Calculated properties

W(110) (bare) versus SiOCH, represented by methylated amorphous SiO2 with 2.8 Si–CH3 and 1.4 OH per nm², initial uptake of tetrakis(dimethylamido)hafnium after the inhibitor trimethoxy(propyl)silane (100 Pa; a layer with a one-molecule gap in each cell wherever it stays), precursor partial pressure 10 Pa by transition-state theory on optB88-vdW//r2SCAN+rVV10 (no better than guessing on published processes) (remark: r2SCAN+rVV10 missed its lab check on sticking probabilities; first steps on ideal surfaces, not a film's selectivity; one patch of a glass that a learned potential made; the slab may have a lower form; this approach missed its lab check on selectivity) -> log10 of the uptake rate ratio of W(110) to SiOCH at 150 °C 0.0